Calculated properties

formula  space group  theory  result
Zn2Ru2SrC  #123  r2SCAN  bare plasma frequency ω_pl 2.87 eV; root-mean-square Fermi velocity 3.43 ×10⁵ m/s; resistivity–mean free path product (ρλ) 23.6 ×10⁻¹⁶ Ω m²; smallest principal plasma frequency 2.83 eV; maximum plasma frequency 2.94 eV; figure of merit ρλ along the optimal transport axis 21.7 ×10⁻¹⁶ Ω m²
ZnMnCr  #44  r2SCAN  reflectance (λ = 450 nm) 52 %; reflectance (λ = 550 nm) 46 %; reflectance (λ = 633 nm) 47 %; reflectance (λ = 650 nm) 47 %
NiNa6F8  #225  r²SCAN+U  average spin moment m_s per Ni site including the moments it induces 2 μ_B
HfMgB4  #191  r2SCAN  density of states at the Fermi energy including spin-orbit interaction 0.11 per eV per atom; binding energy per atom relative to free atoms (SOC included) 6.01 eV/atom